Si0.5Ge0.5(100)-(2×1), with one Cl on each dimer atom, etch step (*Si)SiCl3 + *Ge-Cl → *Si-*Ge + SiCl4(g), where the two that stay were already bonded before the step (SiCl4 leaving, with a neighbour's Cl; once the site has reacted with 2 HCl), at the Si that starts bonded to Cl at 2.04, Cl at 2.04, Cl at 2.04 and Si at 2.38 Å, whose 2.38 Å bond breaks, 1.22 nm² cell / r2SCAN+rVV10 (remark: includes the strain of a crowded layer; may include the relief of strain in an etched pit; one random arrangement of the alloy) / outward dipole difference per cell, μ$_{final}$ − μ$_{initial}$, between the surfaces after and before the step, with any gaseous product desorbed: 0.01 e Å